| Formula | Case | Method | Remark | Result |
|---|---|---|---|---|
| melt-quenched amorphous InGaZnO₄ (quench rate 270 K/ps) | O atom (bonded to 3 In; to 2 In and 1 Ga without the defect; 2.54 Å from the defect) at interstitial H (charge -1; as a hydroxyl; nearest metals Zn at 2.6 Å, Zn at 2.7 Å, Zn at 2.8 Å, In at 2.9 Å and In at 3.3 Å) | r2SCAN meta-GGA | such values missed their lab check; a learned potential made the glass; metals trap two of the electrons, and in HSE06 such forms are almost never as stable as charge +1; includes a lasting rearrangement of the glass | oxygen-17 quadrupolar coupling C_Q 5.09 MHz; quadrupolar asymmetry parameter ηQ 0.34 |
| amorphous In-Zn mixed oxide with a molar In-to-Zn ratio of 1:1 | O atom (bonded to 3 In; 3.79 Å from the defect) at an O vacancy holding two H (charge +2; as one H on metal and a hydroxyl; the missing O was bonded to 2 In and 1 Zn; nearest metals Zn at 1.9 Å, In at 2.0 Å, In at 2.3 Å, In at 3.2 Å and In at 3.4 Å) | r2SCAN meta-GGA | such values missed their lab check; a learned potential made the glass | oxygen-17 quadrupolar coupling C_Q 5.38 MHz; quadrupolar asymmetry parameter ηQ 0.41 |
| amorphous 2:2:1 indium-gallium-zinc oxide | O atom (bonded to 2 In, 1 Ga and 1 Zn at 1.88 to 2.33 Å), defect-free, quenched sample 3 | HSE06 on r2SCAN geometries | such values missed their lab check; a learned potential made the glass; the sign means little, as η is near 1 | oxygen-17 quadrupolar coupling C_Q 1.96 MHz |
| a-In₂O₃ | O atom (bonded to 4 In; 3.02 Å from the defect) at an O vacancy (charge 0; the missing O was bonded to 3 In; nearest metals In at 1.5 Å, In at 1.8 Å, In at 3.0 Å, In at 3.6 Å and In at 3.7 Å) | HSE06 on r2SCAN geometries | such values missed their lab check; a learned potential made the glass | oxygen-17 quadrupolar coupling C_Q -2.72 MHz |
| amorphous 1:3:2 indium-gallium-zinc oxide | O atom (bonded to 1 In, 1 Ga and 1 Zn at 1.82 to 2.12 Å), defect-free, quenched sample 3 | LAK on r2SCAN geometries | such values missed their lab check; a learned potential made the glass | oxygen-17 quadrupolar coupling C_Q 5.25 MHz |
| amorphous In-Ga-Zn oxide (In:Ga:Zn = 1:1:2) | O atom (bonded to 1 In, 1 Ga and 2 Zn at 1.85 to 2.32 Å), defect-free, quenched sample 4 | LAK on r2SCAN geometries | such values missed their lab check; a learned potential made the glass; the sign means little, as η is near 1 | oxygen-17 quadrupolar coupling C_Q -2.77 MHz |
| amorphous 3:1:1 indium-gallium-zinc oxide | O atom (bonded to 4 In; 3.32 Å from the defect) at an O vacancy holding one H (charge -1; as H on metal; the missing O was bonded to 2 In and 2 Zn; nearest metals Ga at 1.6 Å, In at 1.6 Å, Zn at 2.1 Å, Ga at 3.2 Å and Zn at 3.4 Å) | r2SCAN meta-GGA | such values missed their lab check; a learned potential made the glass; it may ionize in a larger cell; metals trap two of the electrons, and in HSE06 such forms are almost never as stable as charge +1 | oxygen-17 quadrupolar coupling C_Q -2.07 MHz; quadrupolar asymmetry parameter ηQ 0.48 |
| amorphous 1:3:6 indium-gallium-zinc oxide | O atom (bonded to 1 In, 1 Ga and 1 Zn; 2.76 Å from the defect) at an O vacancy holding one H (charge +1; as H on metal; the missing O was bonded to 1 In, 1 Ga and 2 Zn; nearest metals Ga at 1.9 Å, Zn at 2.0 Å, Zn at 2.4 Å, In at 2.8 Å and Zn at 3.6 Å) | HSE06 on r2SCAN geometries | such values missed their lab check; a learned potential made the glass | oxygen-17 quadrupolar coupling C_Q 4.53 MHz |
| amorphous In-Zn mixed oxide with a molar In-to-Zn ratio of 1:5 | O atom (bonded to 5 Zn at 1.98 to 2.38 Å), defect-free, quenched sample 1 | LAK on r2SCAN geometries | such values missed their lab check; a learned potential made the glass | oxygen-17 quadrupolar coupling C_Q -1.96 MHz |
| amorphous Ga-Zn oxide (Ga:Zn = 5:1) | O atom (bonded to 3 Ga at 1.85 to 1.93 Å), defect-free, quenched sample 1 | r2SCAN meta-GGA | such values missed their lab check; a learned potential made the glass | oxygen-17 quadrupolar coupling C_Q 5.52 MHz; quadrupolar asymmetry parameter ηQ 0.45 |
| amorphous 10:1:1 indium-gallium-zinc oxide | O atom (bonded to 3 In and 1 Ga at 1.84 to 2.33 Å), defect-free, quenched sample 1 | HSE06 on r2SCAN geometries | such values missed their lab check; a learned potential made the glass | oxygen-17 quadrupolar coupling C_Q 2.51 MHz |
| amorphous 2:1:1 indium-gallium-zinc oxide | O atom (of a hydroxyl; neighbours Zn at 1.99 Å (which has 4 O), In at 2.23 Å (6 O), In at 2.35 Å (7 O); H at 0.969 Å; 0.97 Å from the defect) at interstitial H (charge -1; as a hydroxyl; nearest metals Zn at 2.3 Å, In at 2.6 Å, In at 2.7 Å, In at 3.0 Å and In at 3.0 Å) | LAK on r2SCAN geometries | such values missed their lab check; a learned potential made the glass; it may ionize in a larger cell; metals trap two of the electrons, and in HSE06 such forms are almost never as stable as charge +1 | oxygen-17 quadrupolar coupling C_Q -7.27 MHz; quadrupolar asymmetry parameter ηQ 0.38 |
| amorphous In-Ga oxide (In:Ga = 3:1) | O atom (bonded to 4 In; 2.75 Å from the defect) at an O vacancy (charge +2; the missing O was bonded to 4 In; nearest metals In at 2.4 Å, In at 2.5 Å, In at 2.6 Å, In at 3.1 Å and In at 3.2 Å) | HSE06 on r2SCAN geometries | such values missed their lab check; a learned potential made the glass; includes a lasting rearrangement of the glass | oxygen-17 quadrupolar coupling C_Q 3.58 MHz |
| amorphous In-Ga-Zn oxide (In:Ga:Zn = 4:2:3) | O atom (bonded to 2 In and 2 Ga; to 2 In and 1 Ga without the defect; 3.24 Å from the defect) at an O vacancy holding one H (charge -1; as H on metal; the missing O was bonded to 2 In and 1 Ga; nearest metals In at 1.9 Å, In at 2.1 Å, Ga at 2.9 Å, In at 3.1 Å and Ga at 3.2 Å) | HSE06 on r2SCAN geometries | such values missed their lab check; a learned potential made the glass; it may ionize in a larger cell; metals trap two of the electrons, and in HSE06 such forms are almost never as stable as charge +1; includes a lasting rearrangement of the glass | oxygen-17 quadrupolar coupling C_Q 1.99 MHz |
| amorphous 4:1:1 indium-gallium-zinc oxide | O atom (bonded to 4 In; 3.96 Å from the defect) at an O vacancy holding one H (charge -1; as H on metal; the missing O was bonded to 4 In; nearest metals Ga at 1.7 Å, In at 1.7 Å, In at 1.8 Å, In at 3.2 Å and Zn at 3.6 Å) | LAK on r2SCAN geometries | such values missed their lab check; a learned potential made the glass; it may ionize in a larger cell; metals trap two of the electrons, and in HSE06 such forms are almost never as stable as charge +1 | oxygen-17 quadrupolar coupling C_Q 1.67 MHz |
| amorphous Ga-Zn mixed oxide with a molar Ga-to-Zn ratio of 1:1 | O atom (bonded to 1 Ga and 2 Zn; 3.42 Å from the defect) at an O vacancy (charge 0; the missing O was bonded to 1 Ga and 3 Zn; nearest metals Ga at 1.6 Å, Zn at 1.8 Å, Zn at 2.5 Å, Zn at 2.7 Å and Ga at 3.6 Å) | r2SCAN meta-GGA | such values missed their lab check; a learned potential made the glass; the sign means little, as η is near 1 | oxygen-17 quadrupolar coupling C_Q -3.50 MHz; quadrupolar asymmetry parameter ηQ 0.94 |
| amorphous In-Ga-Zn oxide (In:Ga:Zn = 5:1:6) | O atom (bonded to 1 In and 3 Zn; 3.26 Å from the defect) at an O vacancy holding one H (charge -1; as H on metal; the missing O was bonded to 1 In, 1 Ga and 1 Zn; nearest metals In at 1.7 Å, In at 2.0 Å, In at 2.3 Å, Zn at 2.3 Å and Zn at 3.7 Å) | LAK on r2SCAN geometries | such values missed their lab check; a learned potential made the glass; the structure isn't a minimum in HSE06; metals trap two of the electrons, and in HSE06 such forms are almost never as stable as charge +1 | oxygen-17 quadrupolar coupling C_Q 2.15 MHz |
| amorphous In-Ga-Zn oxide (In:Ga:Zn = 2:1:2) | O atom (bonded to 3 In and 1 Zn at 2.01 to 2.20 Å), defect-free, quenched sample 2 | HSE06 on r2SCAN geometries | such values missed their lab check; a learned potential made the glass | oxygen-17 quadrupolar coupling C_Q 0.86 MHz |
| amorphous 5:1:3 indium-gallium-zinc oxide | O atom (bonded to 3 In and 1 Zn at 1.94 to 2.22 Å), defect-free, quenched sample 3 | LAK on r2SCAN geometries | such values missed their lab check; a learned potential made the glass | oxygen-17 quadrupolar coupling C_Q 2.70 MHz |
| amorphous In-Ga-Zn oxide (In:Ga:Zn = 3:1:2) | O atom (bonded to 2 In and 2 Zn; 3.28 Å from the defect) at an O vacancy (charge +2; the missing O was bonded to 1 In, 1 Ga and 2 Zn; nearest metals Zn at 2.3 Å, In at 2.7 Å, Zn at 2.7 Å, Ga at 2.9 Å and Ga at 3.3 Å) | r2SCAN meta-GGA | such values missed their lab check; a learned potential made the glass | oxygen-17 quadrupolar coupling C_Q -2.27 MHz; quadrupolar asymmetry parameter ηQ 0.53 |
| amorphous 3:2:1 indium-gallium-zinc oxide | O atom (bonded to 1 In, 1 Ga and 1 Zn; 3.62 Å from the defect) at an O vacancy holding two H (charge 0; as two H on metals; the missing O was bonded to 2 In and 1 Zn; nearest metals In at 2.0 Å, Zn at 2.3 Å, In at 2.4 Å, Ga at 2.8 Å and Ga at 3.4 Å) | HSE06 on r2SCAN geometries | such values missed their lab check; a learned potential made the glass | oxygen-17 quadrupolar coupling C_Q 3.73 MHz |
| amorphous In-Ga-Zn oxide (In:Ga:Zn = 1:2:1) | O atom (bonded to 2 Ga and 1 Zn; 3.83 Å from the defect) at interstitial H (charge +1; as a hydroxyl; nearest metals Ga at 2.3 Å, Zn at 2.4 Å, Ga at 2.5 Å, Zn at 2.7 Å and Ga at 2.9 Å) | HSE06 on r2SCAN geometries | such values missed their lab check; a learned potential made the glass; the sign means little, as η is near 1 | oxygen-17 quadrupolar coupling C_Q 2.59 MHz |
| amorphous 1:1:4 indium-gallium-zinc oxide | O atom (bonded to 1 Ga and 3 Zn; 2.99 Å from the defect) at an O vacancy holding one H (charge -1; as H on metal; the missing O was bonded to 1 Ga and 3 Zn; nearest metals Ga at 1.7 Å, Zn at 2.0 Å, Zn at 2.5 Å, Zn at 2.6 Å and Zn at 3.3 Å) | r2SCAN meta-GGA | such values missed their lab check; a learned potential made the glass; it may ionize in a larger cell; metals trap two of the electrons, and in HSE06 such forms are almost never as stable as charge +1; includes a lasting rearrangement of the glass | oxygen-17 quadrupolar coupling C_Q 2.87 MHz; quadrupolar asymmetry parameter ηQ 0.82 |
| amorphous In-Ga mixed oxide with a molar In-to-Ga ratio of 1:1 | O atom (bonded to 2 In and 1 Ga; 3.35 Å from the defect) at interstitial H (charge +1; as a hydroxyl; nearest metals In at 2.6 Å, In at 2.7 Å, Ga at 2.8 Å, In at 2.8 Å and Ga at 2.9 Å) | r2SCAN meta-GGA | such values missed their lab check; a learned potential made the glass | oxygen-17 quadrupolar coupling C_Q 4.99 MHz; quadrupolar asymmetry parameter ηQ 0.52 |
| amorphous In-Ga mixed oxide with a molar In-to-Ga ratio of 1:5 | O atom (bonded to 3 Ga; 2.88 Å from the defect) at interstitial H (charge +1; as a hydroxyl; nearest metals Ga at 2.4 Å, Ga at 2.5 Å, In at 2.7 Å, Ga at 2.8 Å and Ga at 3.0 Å) | HSE06 on r2SCAN geometries | such values missed their lab check; a learned potential made the glass | oxygen-17 quadrupolar coupling C_Q 7.29 MHz |
| amorphous Ga-Zn mixed oxide with a molar Ga-to-Zn ratio of 2:1 | O atom (bonded to 3 Ga; 3.49 Å from the defect) at an O vacancy (charge +2; the missing O was bonded to 2 Ga and 1 Zn; nearest metals Zn at 2.6 Å, Ga at 2.9 Å, Ga at 3.0 Å, Ga at 3.1 Å and Ga at 3.2 Å) | LAK on r2SCAN geometries | such values missed their lab check; a learned potential made the glass | oxygen-17 quadrupolar coupling C_Q 4.08 MHz |
| amorphous In-Zn mixed oxide with a molar In-to-Zn ratio of 1:3 | O atom (bonded to 2 In and 2 Zn at 2.00 to 2.16 Å), defect-free, quenched sample 3 | LAK on r2SCAN geometries | such values missed their lab check; a learned potential made the glass | oxygen-17 quadrupolar coupling C_Q 2.41 MHz |